crystal & symmetry & case & theory & remark & result \\
\hline
CdxZn1−xS (x = 0.896) & P63mc, no. 186 & random-alloy phase & r2SCAN+rVV10 & - & enthalpy of mixing 5.0 meV/atom; alloy interaction parameter 0.107 eV per shared site; density 4.75 g/cm^3; (V − V_Vegard)/V_Vegard -0.1 % \\
Y5Bi4Se & I4/m & (100) surface, ending in YBi over Bi & r2SCAN+rVV10 & - & electron work function 3.77 eV \\
VBaN2 & Cmce, no. 64 & (021) slab, VN2 termination above BaV & r2SCAN & - & direction-averaged surface stress (tensile positive) -0.4 N/m \\
eta-Nb3Fe3N & Fd-3m & neutral Fe vacancy, site 16c at 0 0 0, Fe-rich & r2SCAN & - & formation energy without structural relaxation 2.49 eV; net magnetic moment change Δμ -4.4 Bohr magnetons \\
3C-SiC & F-43m, no. 216 & O atom occupying a C lattice site adjacent to an O atom occupying a C lattice site & HSE06 & - & (+4/+2) level relative to the valence band maximum 0.72 eV; (+4/+2) level's depth below the conduction band minimum 1.51 eV \\
Au3K3Sb2 & R-3m, no. 166 & Sb vacancy & HSE06 & - & (+1/0) level relative to the valence band maximum 1.38 eV; donor ionization energy (+1/0) 0.01 eV \\
zinc-blende GaAs & F-43m & Si on As's site next to interstitial Li & HSE06 & shallow levels aren't counted & energetically favoured charge state throughout the gap 0 e \\
ScAgS2 & P-3m1, no. 164 & Sc self-interstitial & r2SCAN with HSE06 band edges & further charges may be stable & (+3/+2) level relative to the valence band maximum 1.82 eV; (+3/+2) level's depth below the conduction band minimum 0.12 eV; (+2/+1) level relative to the valence band maximum 1.88 eV; (+2/+1) level's depth below the conduction band minimum 0.05 eV; (+1/0) level relative to the valence band maximum 1.92 eV; donor ionization energy (+1/0) 0.01 eV \\
CaMnBi2 & P4/nmm & dilute Te solute & r2SCAN+rVV10 & it replaces Bi; with a chemical potential of -0.12 eV for the replaced atom & enthalpy of dissolution of the solute from its elemental form -0.95 eV \\
NaRbS & P4/nmm, no. 129 & S self-interstitial & r2SCAN+rVV10 with HSE06 band edges & - & no. of unpaired electrons for defect charge +2 0.00; no. of unpaired electrons for defect charge +1 1; no. of unpaired electrons for defect charge 0 0.00; no. of unpaired electrons for defect charge -2 0.00 \\
α-Al2O3 & R-3c & Ca on Al's site next to a vacancy of Al & r2SCAN & Ca_Al–v_Al can rearrange into a lower defect; v_Al can rearrange into a lower defect & binding energy for (Ca_Al–V_Al)[−2] from Ca_Al[−1] + V_Al[−1] (isolated defects minus complex) 0.32 eV; binding energy for (Ca_Al–V_Al)[−3] from Ca_Al[−1] + V_Al[−2] (isolated defects minus complex) -0.02 eV \\
YAg2In & Fm-3m & (100) surface, ending in half a plane of Ag over YIn & r2SCAN & - & surface energy per unit area 1.20 J/m² \\